First-principles data

| formula | space group | case | functional | surface energy [J/m²] |
|---|---|---|---|---|
| Nd2ScSi2 | P4/mbm | (221) surface | r²SCAN | 1.30 |
| (010) TiGeSi surface | Cmcm | - | r²SCAN | 1.35 |
| (215) CoFe4 surface | I4/mmm | - | r²SCAN | 2.79 |
| (11-20) Au3Ag3Li surface | P63/m | - | r²SCAN | 0.91 |
| LaPdSb2 | P4/nmm | (103) surface | r²SCAN | 0.76 |
| (111) SnLa2Sb surface | Cmcm | - | GGA-PBEsol | 0.69 |
| (111) AlNi2Tb2 surface | Cmmm | spin polarization neglected | r²SCAN | 1.27 |
| (11-1) Ni4LaSb3O12 surface | P1 | - | r²SCAN | 1.10 |
| (211) RuCoNb surface | Imma | - | r²SCAN | 2.58 |
| (110) PtLaSi surface | P213 | - | r²SCAN | 1.29 |
| (015) Pt5Sc6 surface | Immm | - | r²SCAN+rVV10 | 1.55 |
| RhIn3 | P42/mnm | (101) surface | RPBE | 0.65 |